DFT results

DFT (PBEsol) predicts that a (10-10) slab of Sc3Pd2In3 [P-62m] (12.8-Å-thick slab) has a mean density of states in a window of roughly ±0.2 eV centred on EF of 0.788 states/eV per atom. DFT (PBEsol) gives a (101) slab of Zr2TiGa2 [P4/mbm] (11.6-Å-thick slab) a mean density of states in a window of roughly ±0.2 eV centred on EF of 1.088 states/eV per atom, a DOS spin polarization near EF of -3.75 % and a maximum local spin moment of 0.502 μ_B. DFT (PBEsol) predicts that YRh2B2C [I4/mmm] has a mean density of states in a window of roughly ±0.2 eV centred on EF of 0.339 states/eV per atom. DFT (PBEsol) predicts that the (100) surface of SrAg2GaGe [I4mm] (6.7 Å film) has a mean density of states in a window of roughly ±0.2 eV centred on EF of 0.540 states/eV per atom. r2SCAN meta-GGA gives the (100) surface of CePdAl3 [I4mm] (4.3 Å film) a mean density of states in a window of roughly ±0.2 eV centred on EF of 1.607 states/eV per atom. DFT-LDA gives Mn5Co [Cmmm] a mean density of states in a window of roughly ±0.2 eV centred on EF of 1.543 states/eV per atom, a DOS spin polarization near EF of -0.03 % and a maximum local spin moment of 0.345 μ_B. AM05 predicts that a (101) film of Cu2Al5 (about 8 Å thick) (remark: doubtful) has a mean density of states in a window of roughly ±0.2 eV centred on EF of 0.340 states/eV per atom. HSE12 gives RuPtNi3Al5 [P4mm] a mean density of states in a window of roughly ±0.2 eV centred on EF of 0.242 states/eV per atom. HISS predicts that a (110) thin film of ScAuAg (approximately 7 Å thick, with Cd on the outermost Ag sites) has a mean density of states in a window of roughly ±0.2 eV centred on EF of 0.368 states/eV per atom. DFT (PBEsol) predicts that VPt2Pd6 [Fmmm] has a mean density of states in a window of roughly ±0.2 eV centred on EF of 1.070 states/eV per atom, a VRH shear modulus G of 80.19 GPa, a Young's modulus (Voigt–Reuss–Hill average) of 215.3 GPa, a Poisson's ratio (Voigt–Reuss–Hill average) of 0.343, a longitudinal wave speed cL in a polycrystal of 4.918 km s⁻¹ and an aggregate shear-wave velocity VS of 2.407 km s⁻¹. HSE06 hybrid DFT gives Rh3Pd [P4/mmm] a mean density of states in a window of roughly ±0.2 eV centred on EF of 1.067 states/eV per atom and an average Fermi velocity of 4.635 10⁵ m/s. DFT (PBEsol) predicts that MoPAs [Cmc21] has a mean density of states in a window of roughly ±0.2 eV centred on EF of 0.174 states/eV per atom. r2SCAN meta-GGA predicts that TiVC [I-4m2] has a mean density of states in a window of roughly ±0.2 eV centred on EF of 0.537 states/eV per atom. HSE06 hybrid DFT gives a (11-20) slab of SrIn5 [P6/mmm] (10.3-Å-thick slab) (remark: doubtful) a mean density of states in a window of roughly ±0.2 eV centred on EF of 0.396 states/eV per atom. DFT (PBEsol) predicts that a (001) film of Y3AlSe2 (about 13 Å thick (on the ordered crystal's own axes), with La for the outermost Y) has a mean density of states in a window of roughly ±0.2 eV centred on EF of 0.223 states/eV per atom. rMS-RPBEl predicts that a (101) slab of Zr2BiO2 [I4/mmm] (10.6-Å-thick slab) has a mean density of states in a window of roughly ±0.2 eV centred on EF of 0.363 states/eV per atom. DFT (PBEsol) gives a (101) slab of Ca5Mg4Al [P4/mmm] (7.6-Å-thick slab) (remark: doubtful) a mean density of states in a window of roughly ±0.2 eV centred on EF of 0.955 states/eV per atom. HSEsol gives a (110) film of Hf2RhZn (about 9 Å thick, with Ir for the outermost Rh) a mean density of states in a window of roughly ±0.2 eV centred on EF of 0.507 states/eV per atom. HSE06 hybrid DFT predicts that a (100) slab of La4Cu2O [I4/mmm] (12.3-Å-thick slab) has a mean density of states in a window of roughly ±0.2 eV centred on EF of 0.730 states/eV per atom. vdW-DF3-opt2 gives Ta2Nb5 [R-3m] a mean density of states in a window of roughly ±0.2 eV centred on EF of 1.436 states/eV per atom. r2SCAN+rVV10 predicts that MgMnCu2S4 [I-42m] has a mean density of states in a window of roughly ±0.2 eV centred on EF of 0.357 states/eV per atom, a DOS spin polarization near EF of 98.11 % and a maximum local spin moment of 3.752 μ_B. DFT (PBEsol) predicts that a (10-10) slab of PtAgBi2 [P-3m1] (7.7-Å-thick slab) has a mean density of states in a window of roughly ±0.2 eV centred on EF of 0.467 states/eV per atom. HSE06 hybrid DFT gives a (100) slab of V5Pd7 [C2/m] (4.1-Å-thick slab) (remark: doubtful: the cells may be in different spin or electronic states, so their differences needn't come from the stated change) a mean density of states in a window of roughly ±0.2 eV centred on EF of 0.305 states/eV per atom. r2SCAN+rVV10+SOC predicts that a (110) slab of SrPtAs [I41md] (13.6-Å-thick slab) has a mean density of states in a window of roughly ±0.2 eV centred on EF of 0.459 states/eV per atom.